| Compound | Case | Theory | Remark | Harmonic frequency [cm⁻¹] | Harmonic frequency of the deuterated isotopologue (D replacing H) [cm⁻¹] |
|---|---|---|---|---|---|
| α-cristobalite SiO2(101) with 4.9 single silanols per nm² | band of the Mo-C stretch of C bonded to Mo and O (one mode per cell) at the reacting site after the step Mo(CO)6 → Mo(CO)5* + CO, 1.6 nm² cell | r²SCAN+rVV10 | such values missed their lab check in r2SCAN+rVV10; the product may have lower forms | 485 | 485 |